Ge5SSeTe3 (space group Cm) / DFT (PBE) / CBM effective mass: 0.19 m₀
hafnium zirconate (space group P-4m2), [110], [001] shear strain component = +3.38% / PW91 / CBM effective mass: 0.90 m₀
ScAl2BN4 (space group P3m1), same cell size and shape as GaAl2BN4 / DFT (PBE) / CBM effective mass: 0.76 m₀
W3MoS8 (space group Imm2), ε_biax = +2% in the (010) plane / PBE+D3(BJ) / CBM effective mass: 0.54 m₀